DFT results

r²SCAN+rVV10 predicts that Hg2Cd3TeSe4 (space group Imm2) has a magnetization M of 0.0 μ_B/atom.

r2SCAN meta-GGA gives BaMg2Si2O7 (space group C2/c) a magnetization M of 0.0 μ_B/atom.

r²SCAN+rVV10 gives CsCl-type CaHg a magnetization M of 0.0 μ_B/atom.

r²SCAN+rVV10 predicts that CaCd2Te3 (space group Cc) has a magnetization M of 0.0 μ_B/atom.

r2SCAN meta-GGA gives Mo2PtP (space group C2/m) a magnetization M of 0.0 μ_B/atom.

r2SCAN meta-GGA gives NaC2N3 (space group P2_1/c) a magnetization M of 0.0 μ_B/atom.

r2SCAN meta-GGA gives ZrCoSi (space group Pnma) (remark: the magnetic order is undecided) a magnetization M of 0.3 μ_B/atom.

HSE06 hybrid DFT predicts that KNbO3 (space group R-3) has a magnetization M of 0.0 μ_B/atom.

r²SCAN+rVV10 predicts that AuPS4 (space group P-1) has a magnetization M of 0.0 μ_B/atom.

r2SCAN meta-GGA predicts that CaPt2Ge2 (space group P4/nmm) has a magnetization M of 0.0 μ_B/atom.

r2SCAN meta-GGA gives CeZnGeO (space group P4/nmm) a magnetization M of 0.0 μ_B/atom.

r2SCAN meta-GGA predicts that Rb2SrNb2O7 (space group Fmm2) has a magnetization M of 0.0 μ_B/atom.